First-principles data

compound; symmetry; case; method; remark; electron effective mass [m_e]; lab value
monoclinic GaAlO3; Cm, no. 8; -; DFT-PBEsol; -; 0.32; -
tetragonal perovskite lead(II) titanate; -; -; revTPSS; doubtful; 1.03; -
trigonal WMoSeSTe2; P3m1, no. 156; m/n superlattice, m = 2, n = 2; PBE+D3(BJ); doubtful: the gap is so narrow that the bands may be inverted; 0.62; -
trigonal CaMg2Bi2; P-3m1, no. 164; -; WC; -; 0.04; -
monoclinic RbLaHfZrO6; Cm, no. 8; m/n superlattice, m = 1, n = 1; DFT-PBEsol; -; 0.72; -
HfGeSi2O8; Pmm2; 2 + 2 superlattice; DFT-PBE; -; 0.40; -
tetragonal RbKNb2O6; P4mm, no. 99; m/n superlattice, m = 1, n = 1; SCAN; doubtful; 0.52; -
trigonal WMoS2Te2; P3m1, no. 156; -; PBE+rVV10L; -; 0.55; -
zincblende gallium mononitride; -; -; DFT-PBEsol; -; 0.16; electron mass = 0.15 m_e (zincblende)
monoclinic Sn4SSeTe2; Pm, no. 6; -; r2SCAN+rVV10; -; 0.23; -
monoclinic Ge2TeS3; C2, no. 5; -; optB88-vdW; -; 0.88; -
monoclinic CdHgZn2Se2Te2; Pc, no. 7; m/n superlattice, m = 2, n = 2; DFT-r2SCAN; -; 0.07; -